Computed values

Q: What does HSE06 give for substitutional lutetium on the hafnium site (Lu<sub>Hf</sub>) in baddeleyite-type hafnia (net spin 2 μB at charge +1 and 1 μB at charge 0) (remark: the same atoms are lower as another defect; the host also self-traps holes; from an extrapolated curve; such barriers missed their lab check, and real ones can be far lower)?
A: The height of the crossing point above the initial-state minimum in the configuration coordinate diagram, hole capture at q = 0 is 0.13 eV and the activation barrier for capture of a hole at charge 0, Marcus model is 0.13 eV.

Q: What does HSE06 give for substitutional chromium on the silicon site (Cr<sub>Si</sub>) in β-silicon nitride (net spin 1 μB at charge +1 and 2 μB at charge 0) (remark: such barriers missed their lab check, and real ones can be far lower)?
A: The height of the crossing point above the initial-state minimum in the configuration coordinate diagram, hole capture at q = 0 is 0.01 eV and the activation barrier for capture of a hole at charge 0, Marcus model is 0.01 eV.